- TiAl2O5 [#58]: HSE atomic volume 11.7 Å^3/atom
- YbRbSe2 [#194]: r²SCAN atomic volume 29.5 Å^3/atom
- PtCoAs [#216]: PBEsol+DMFT maximum PM-phase persistent d-shell moment 0.420 μ_B, maximum equal-time d-shell moment 1.472 μ_B, m*/m_band 1.693
- hcp Au: GGA-PBEsol (remark: without LO-TO splitting) highest Γ-point phonon frequency 145 cm^-1
- CSe2 [#205]: HSE (remark: doubtful: it includes the strain energy of another functional's geometry) structural energy difference relative to the P42/mnm form -10.68 meV/atom
- TaVMoGa4 [I-4m2]: PET-OMAD-S (machine-learned potential) ΔHf -0.17 eV/atom
- C5H6N2O5 [#2]: r2SCAN+D3(BJ) directional harmonic mean hole mass ⟨1/mh*⟩⁻¹ 2.209 m_0
- BiScY2S6 [#12]: GGA-PBEsol calculated density 4.783 g/cm^3, average nearest-neighbour interatomic distance 2.642 angstrom, a 12.23 angstrom, lattice constant b 3.720 angstrom, c-axis length 9.540 angstrom, β (conventional cell) 93.44 °
- Al2Si2O7 [#227]: rigid-ion Morse (force field) (remark: without LO-TO splitting) highest Γ-point phonon frequency 1078 cm^-1
- CS2 [#60], external pressure of 1 GPa: r2SCAN+D3(BJ) atomic volume 23.5 Å^3/atom
- Fe6NO [#148]: GGA-PBEsol electronic density of states near the Fermi level (within about 0.2 eV) 0.968 states/eV per atom, spin polarization near the Fermi level -33.13 %, Hill-averaged shear modulus GH 88.18 GPa, polycrystalline Young's modulus (Hill) 227.4 GPa, elastic constant C11 300.4 GPa, elastic constant C12 131.0 GPa
- Al2CoIr2FeZr2 [#115], under uniaxial strain of +1% in the [001] direction: PET-OMat-S (machine-learned potential) ΔE vs. the undeformed cell 0.786 meV/atom, uniaxial stress (tension positive) 1.652 GPa